| formula | method | spin splitting at the valence edge in r2SCAN [meV] | spin splitting at the conduction edge in r2SCAN [meV] | valley splitting of the valence edge in r2SCAN [meV] |
|---|---|---|---|---|
| ullmannite-type IrSbSe | r2SCAN with spin-orbit coupling | 176 | 71 | 0.000 |